Calculated properties

- adsorbate-free Mo(110), surface Mo atom (bonded to H and 10 Mo, and to C and In of the adsorbate; 0.3 Å above the adsorbate-free surface's top heavy atom) beside the adsorbed product of the step InMe3 → InMe2* + Me*, θ = 0.89 nm⁻²: RPBE ΔSCF on r²SCAN+rVV10 geometries (remark: its lab check passed, but had no case like this; the product may have lower forms) molybdenum 3d5/2 electron binding energy below the Fermi level after calibration against a single experimental peak 227.96 eV, Mo 3d5/2 core-level shift with respect to the substrate line 0.07 eV